Calculations on an N atom (in C16H41HfN4; bonded to 2 C and Hf; N-C 1.46 Å, N-Hf 2.11 Å) of reacted Hf(NEt2)4 (turned into C16H41HfN4 (with H from the slab, on O)) on OH-terminated α-cristobalite SiO2(101) bearing 4.9 single Si–OH groups per square nanometer (adsorbate coverage of 0.61 per nm²) with PBEsol ΔSCF on r²SCAN+rVV10 geometries (remark: not checked against measurements; other products may be lower) yield a core-level N 1s binding-energy shift (relative to N bonded to 2 C and Hf in gaseous Hf(NEt2)4) of -0.46 eV.